DFT results

Q: What does r2SCAN meta-GGA give for PtEr3 (021) (Pnma, #62)?
A: The work function φ is 3.29 eV.

Task: estimate the r2SCAN meta-GGA result for In4ScLi3 (01-18) (R-3m, #166).
Answer: work function φ 3.75 eV

Task: estimate the r2SCAN meta-GGA result for the (114) surface of FePd7 (I4/mmm).
Answer: work function φ 5.03 eV

Task: estimate the r2SCAN meta-GGA result for ZnRh (110) (Pm-3m, #221).
Answer: work function φ 4.84 eV

Q: What does r2SCAN meta-GGA give for V3B2 (201) (P4/mbm, #127)?
A: The work function φ is 4.52 eV.

Q: What does r2SCAN+rVV10 give for CrNbGe (10-11) (P-62m, #189)?
A: The work function φ is 3.90 eV.

Task: estimate the r2SCAN+rVV10 result for Bi3Ba2 (112) (Immm, #71).
Answer: work function φ 3.18 eV

Q: What does r2SCAN meta-GGA give for Fe5B2 (311) (C2/c, #15)?
A: The work function φ is 4.48 eV.

Task: estimate the r2SCAN meta-GGA result for Mo4VSi3 (411) (I4/mcm, #140).
Answer: work function φ 4.35 eV

Task: estimate the r2SCAN meta-GGA result for Al3Mn (110) (Pm-3m, #221).
Answer: work function φ 4.16 eV

Q: What does r2SCAN meta-GGA give for Ta2C (10-11) (P-31m, #162)?
A: The work function φ is 3.25 eV.

Task: estimate the r2SCAN meta-GGA result for Ga16Co3Gd4 (111) (P4/mmm, #123).
Answer: work function φ 3.72 eV

Q: What does r2SCAN+rVV10 give for the (116) surface of PrNi2Sn2 (I4/mmm) (no spin)?
A: The work function φ is 4.02 eV.

Q: What does r2SCAN meta-GGA give for Al2Ti4ON (10-10) (P-3m1, #164)?
A: The work function φ is 3.78 eV.

Task: estimate the r2SCAN meta-GGA result for beta-Cu3Ti (010).
Answer: work function φ 4.55 eV

Q: What does r2SCAN meta-GGA give for Sc4GeS2 (130) (Cmcm, #63)?
A: The work function φ is 3.46 eV.

Task: estimate the r2SCAN meta-GGA result for the (20-1) surface of Ni7PdSi8 (P-1) (no spin).
Answer: work function φ 4.71 eV

Task: estimate the r2SCAN meta-GGA result for TlHg6 (112) (P4/mmm, #123).
Answer: work function φ 3.98 eV

Q: What does r2SCAN meta-GGA give for Pd6Ca5Ge6 (211) (Im-3m, #229)?
A: The work function φ is 3.63 eV.